crystal & space group & case & functional & average volume per atom [Å³/atom] \\
\hline
K2BaSnI6 & R3 & uniaxially strained by -1.6% along [11-20] & HSE06 & 49 \\